DFT results

Within r2SCAN+rVV10, HfI<sub>4</sub>(ads) on bare monoclinic-phase WO<sub>3</sub>(001) (molecularly adsorbed at 0.92 per nm²) (remark: not checked against measurements) is found to have an adsorbate binding energy E<sub>b</sub> (more negative = stronger binding) of -1.82 eV.

BF3 adsorbed on bare rutile TiO2(110) (coverage 0.87 per nm², intact) was studied in rev-vdW-DF2//r2SCAN+rVV10 (remark: not checked against measurements; depends on the slab's thickness; at best metastable, as a reacted form is lower in r2SCAN+rVV10), where its adsorbate binding energy E<sub>b</sub> (more negative = stronger binding) equals -0.80 eV.

Within r2SCAN+rVV10, HCl adsorbed on hydroxylated monoclinic HfO<sub>2</sub>(-111), with 2.3 terminal OH, 2.3 bridging OH and 2.3 H<sub>2</sub>O per nm² (molecularly adsorbed at 0.76 per nm²) (remark: not checked against measurements; at best metastable, as a reacted form is lower in r2SCAN+rVV10) is found to have an adsorbate binding energy E<sub>b</sub> (more negative = stronger binding) of -0.46 eV.

HBr/fluorinated β-Ga<sub>2</sub>O<sub>3</sub>(010) (F_t 2.9 nm⁻², F_br 8.7 nm⁻²) (molecularly adsorbed at 0.73 per nm²) was studied in HSE06-D3//r2SCAN+rVV10 (remark: not checked against measurements; the surface is metastable, as it has a lower form; at best metastable, as a reacted form is lower in r2SCAN+rVV10), where its adsorbate binding energy E<sub>b</sub> (more negative = stronger binding) equals -0.67 eV.

MoOBr<sub>3</sub> on the Mo/Si-terminated (110) surface of tetragonal MoSi<sub>2</sub> was studied in r2SCAN+rVV10//rev-vdW-DF2 (remark: the same calculation in rev-vdW-DF2 missed its lab check), where its adsorption energy ΔE<sub>ads</sub> (exothermic negative) equals -5.04 eV and its E<sub>f</sub> (vs. Mo(s), HBr(g), H<sub>2</sub>O(g), H<sub>2</sub>(g)) equals -5.81 eV.

SiH3I adsorbed on Cu(111) was studied in rev-vdW-DF2 (remark: this method missed its lab check), where its adsorption energy ΔE<sub>ads</sub> (exothermic negative) equals -0.65 eV and its reaction energy to form it from the gases SiH<sub>4</sub>, HI and H<sub>2</sub> equals -1.30 eV.

Within CCSD(T)-corrected RPA+rSE//r2SCAN+rVV10, EtOH adsorbed on Si(100)-(2×1), with one OH and one H on each dimer, and every OH on the same side of the row (molecularly adsorbed at 0.85 per nm²) (remark: not checked against measurements) is found to have an adsorbate binding energy E<sub>b</sub> (more negative = stronger binding) of -0.75 eV.

Within RPBE-D3//r2SCAN+rVV10, atomic N adsorbed on a free monolayer of h-BN (coverage 0.74 per nm²) (remark: not checked against measurements) is found to have an adsorbate binding energy E<sub>b</sub> (more negative = stronger binding) of -0.42 eV and an adsorption energy E<sub>ads</sub>, with ½ E(N<sub>2</sub>) as the adsorbate reference of 4.64 eV.

CH<sub>3</sub>CHCH<sub>2</sub> adsorbed on the Ru(10-11) surface was studied in r2SCAN+rVV10//rev-vdW-DF2 (remark: the same calculation in rev-vdW-DF2 missed its lab check), where its adsorption energy ΔE<sub>ads</sub> (exothermic negative) equals -1.91 eV and its reaction energy of formation from gaseous CH<sub>4</sub> and gaseous H<sub>2</sub> equals 1.26 eV.

Within optB88-vdW//rev-vdW-DF2, CH<sub>3</sub>Cl on Ni/Si-terminated NiSi(111) (remark: the same calculation in rev-vdW-DF2 missed its lab check) is found to have an adsorption energy ΔE<sub>ads</sub> (exothermic negative) of -0.42 eV and a reaction energy to form it from the gases CH<sub>4</sub>, HCl and H<sub>2</sub> of 0.40 eV.

the SiH<sub>4</sub>/Ge(100) adsorption system, bare p(2×2) substrate with buckled dimers (molecularly adsorbed at 0.78 per nm²) was studied in ωB97M-V//r2SCAN+rVV10 (remark: the same calculation in r2SCAN+rVV10 missed its lab check), where its adsorbate binding energy E<sub>b</sub> (more negative = stronger binding) equals -0.45 eV.

Within r2SCAN+rVV10, NH<sub>2</sub> on a GaN(0001) slab with OH on three out of four top Ga atoms and H<sub>2</sub>O on the others (molecularly adsorbed at 0.95 per nm²) (remark: not checked against measurements; the slab has an unscreened polarization field; the surface is metastable, as it has a lower form) is found to have an adsorbate binding energy E<sub>b</sub> (more negative = stronger binding) of -0.38 eV.

Within r2SCAN+rVV10//rev-vdW-DF2, CH3NC(CH3)NCH2 adsorbed on Ni-terminated δ-Ni2Si(100) (axes b < a < c) (remark: the same calculation in rev-vdW-DF2 missed its lab check) is found to have an adsorption energy ΔE<sub>ads</sub> (exothermic negative) of -3.11 eV and a reaction energy to form it from the gases CH<sub>4</sub>, NH<sub>3</sub> and H<sub>2</sub> of 3.81 eV.

MeOH adsorbed on bare Ta(110) (coverage 0.81 per nm², intact) was studied in RPBE (remark: the same calculation in r2SCAN+rVV10 missed its lab check; at best metastable, as a reacted form is lower in r2SCAN+rVV10), where its adsorbate binding energy E<sub>b</sub> (more negative = stronger binding) equals -0.34 eV.

Within r2SCAN+rVV10, SiMe3(OEt) adsorbed on bare RuO2(110) (coverage 0.85 per nm², intact) (remark: this method missed its lab check; the slab's magnetism is unchecked; the slab's magnetism is probably much exaggerated) is found to have an adsorbate binding energy E<sub>b</sub> (more negative = stronger binding) of -2.03 eV.

Mo(NtBu)2(NMe2)2 adsorbed on amorphous SiO2 with 4.1 F per nm² (molecularly adsorbed at 0.69 per nm²) was studied in rev-vdW-DF2//r2SCAN+rVV10 (remark: not checked against measurements; one small patch, and a learned potential made the glass; the surface is metastable, as it has a lower form), where its adsorbate binding energy E<sub>b</sub> (more negative = stronger binding) equals -0.78 eV.

Si-terminated PtSi(011) slab (axes b < a < c) carrying adsorbed SiH<sub>3</sub>F was studied in rev-vdW-DF2 (remark: this method missed its lab check), where its adsorption energy ΔE<sub>ads</sub> (exothermic negative) equals -0.25 eV and its reaction energy to form it from the gases HF, SiH<sub>4</sub> and H<sub>2</sub> equals -1.35 eV.

Within rev-vdW-DF2, CH<sub>3</sub>CHCH<sub>2</sub>/RhSi(011) (MnP-type, Si-terminated, axes b < a < c) (remark: this method missed its lab check) is found to have an adsorption energy ΔE<sub>ads</sub> (exothermic negative) of -0.96 eV and a reaction energy of formation from gaseous CH<sub>4</sub> and gaseous H<sub>2</sub> of 1.87 eV.

HBr adsorbed on 4H-SiC(0001), with one OH on each top Si atom (coverage 1.02 per nm², intact) was studied in RPBE-D3//r2SCAN+rVV10 (remark: not checked against measurements; an idealized termination), where its adsorbate binding energy E<sub>b</sub> (more negative = stronger binding) equals -0.28 eV.

cyclo[CH2CH2CH2CH2CH2CH2] adsorbed on Si-terminated C54-TiSi2(111) was studied in RPBE//rev-vdW-DF2 (remark: the same calculation in rev-vdW-DF2 missed its lab check), where its adsorption energy ΔE<sub>ads</sub> (exothermic negative) equals 0.26 eV and its reaction energy of formation from gaseous CH<sub>4</sub> and gaseous H<sub>2</sub> equals 4.97 eV.

Within HSE06-D3//r2SCAN+rVV10, RuCp2 adsorbed on amorphous Al2O3 with 7.2 OH per nm² (molecularly adsorbed at 0.90 per nm²) (remark: not checked against measurements; one small patch, and a learned potential made the glass; the surface is metastable, as it has a lower form) is found to have an adsorbate binding energy E<sub>b</sub> (more negative = stronger binding) of -0.97 eV.

Within RPA@PBEsol//r2SCAN+rVV10, HfCl<sub>4</sub> on hydroxylated rutile SnO<sub>2</sub>(110) (4.7 terminal OH, 4.7 bridging OH per nm²) (molecularly adsorbed at 0.78 per nm²) (remark: not checked against measurements; depends on the slab's thickness) is found to have an adsorbate binding energy E<sub>b</sub> (more negative = stronger binding) of -1.73 eV.

Br atom adsorbed on the clean Rh(111) surface (adsorbate surface density 1.01 × 10¹⁸ m⁻²) was studied in RPBE (remark: the same calculation in r2SCAN+rVV10 missed its lab check), where its adsorbate binding energy E<sub>b</sub> (more negative = stronger binding) equals -2.82 eV and its adsorption energy E<sub>ads</sub>, with ½ E(Br<sub>2</sub>) as the adsorbate reference equals -1.70 eV.

Within RPBE, Cl atom adsorbed on the clean Ni(100) surface (adsorbate surface density 1.04 × 10¹⁸ m⁻²) (remark: the same calculation in r2SCAN+rVV10 missed its lab check) is found to have an adsorbate binding energy E<sub>b</sub> (more negative = stronger binding) of -3.35 eV and an adsorption energy E<sub>ads</sub>, with ½ E(Cl<sub>2</sub>) as the adsorbate reference of -2.06 eV.

Within rev-vdW-DF2, SiBr<sub>3</sub>N(CH<sub>3</sub>)<sub>2</sub> adsorbed on the (110) facet of Mo<sub>5</sub>Si<sub>3</sub> with Si as the terminating layer (remark: this method missed its lab check) is found to have an adsorption energy ΔE<sub>ads</sub> (exothermic negative) of -0.67 eV and a formation energy, gas references CH<sub>4</sub>, NH<sub>3</sub>, SiH<sub>4</sub>, HBr and H<sub>2</sub> of -1.62 eV.

NH<sub>3</sub> on clean GaSb(110) (molecularly adsorbed at 0.63 per nm²) was studied in ωB97M-V//r2SCAN+rVV10 (remark: the same calculation in r2SCAN+rVV10 missed its lab check), where its adsorbate binding energy E<sub>b</sub> (more negative = stronger binding) equals -1.24 eV.

Within r2SCAN+rVV10, CF<sub>3</sub>COOH on NH<sub>2</sub>/OH/NH-terminated amorphous Si<sub>2</sub>N<sub>2</sub>O (1.7/3.4/3.4 groups per nm²) (molecularly adsorbed at 0.85 per nm²) (remark: not checked against measurements; one small patch, and a learned potential made the glass; the surface is metastable, as it has a lower form; at best metastable, as a reacted form is lower in r2SCAN+rVV10) is found to have an adsorbate binding energy E<sub>b</sub> (more negative = stronger binding) of -1.06 eV.

Within optB88-vdW//rev-vdW-DF2, AlCl adsorbed on Al/Ir-terminated IrAl(110) (remark: the same calculation in rev-vdW-DF2 missed its lab check) is found to have an adsorption energy ΔE<sub>ads</sub> (exothermic negative) of -3.25 eV and a formation energy w.r.t. Al(s) + HCl(g) + H<sub>2</sub>(g) of -3.05 eV.

Within RPBE//rev-vdW-DF2, Mo(C<sub>6</sub>H<sub>6</sub>)<sub>2</sub> adsorbed on Mo(110) with an H precoverage of 4.6 nm⁻² (A = 1.75 nm²) (remark: the same calculation in rev-vdW-DF2 missed its lab check on clean surfaces) is found to have an adsorption energy ΔE<sub>ads</sub> (exothermic negative) of -0.10 eV and an adsorption energy penalty vs. the clean surface (positive = weaker binding) of 0.07 eV.

SiH3(NMe2) adsorbed on β-Si3N4(0001) with 6.0 F and 6.0 NH per nm² (molecularly adsorbed at 0.67 per nm²) was studied in rev-vdW-DF2//r2SCAN+rVV10 (remark: not checked against measurements), where its adsorbate binding energy E<sub>b</sub> (more negative = stronger binding) equals -0.44 eV.

the Mo(CO)6/amorphous InGaZnO4 adsorption system with a bare substrate (undissociated, 0.86 molecules/nm²) was studied in ωB97M-V//r2SCAN+rVV10 (remark: not checked against measurements; one small patch, and a learned potential made the glass), where its adsorbate binding energy E<sub>b</sub> (more negative = stronger binding) equals -1.10 eV.

Within r2SCAN+rVV10//rev-vdW-DF2, CH<sub>2</sub>NH adsorbed on the (110) facet of Al<sub>3</sub>Ti with Al as the terminating layer (remark: the same calculation in rev-vdW-DF2 missed its lab check) is found to have an adsorption energy ΔE<sub>ads</sub> (exothermic negative) of -1.67 eV and a reaction energy to form it from the gases CH<sub>4</sub>, NH<sub>3</sub> and H<sub>2</sub> of 1.01 eV.